Calculated properties

Formula	Case	Theory	Remark	Average phonon-defect scattering rate at 2 THz due to the mass difference only [ns⁻¹]	Average phonon-defect scattering rate at 3 THz due to the mass difference only [ns⁻¹]	Average phonon-defect scattering rate at 4 THz due to the mass difference only [ns⁻¹]	Average phonon-defect scattering rate at 6 THz due to the mass difference only [ns⁻¹]	Average phonon-defect scattering rate at 8 THz due to the mass difference only [ns⁻¹]	Average phonon-defect scattering rate at 12 THz due to the mass difference only [ns⁻¹]
4H-SiC	Ag substituting for C, 4H polytype, hexagonal (h) C site, charge +3, no free-carrier scattering, 1e20 defects/cm³	PBEsol (partly with r2SCAN force constants) + T-matrix and Boltzmann transport	the same calculation in r2SCAN missed its lab check on dopants that give free carriers; from a small supercell, whose images affect the defect strongly	1.2	9.8	71	260	73	80